## the reaction Ir(C2H4)2(Cp)* + O* → Ir(cyclo[CCHCHCHCH])(C2H4)2* + OH* on Ir(211) precovered with 7.7 O per nm², 1.82 nm² cell
rev-vdW-DF2 results
remark: this method missed its lab check on clean surfaces' barriers; the barrier may be too high, as the path starts above the reactants' lowest state; it binds differently on the clean surface; the clean surface's cell may differ in width
energy of the transition state less that on the clean surface, both relative to the gas: 3.36 eV